Simulation summary

With HISS, we obtain for orthorhombic KIn₂ (Imma) a calculated bandgap energy of 0.00 eV.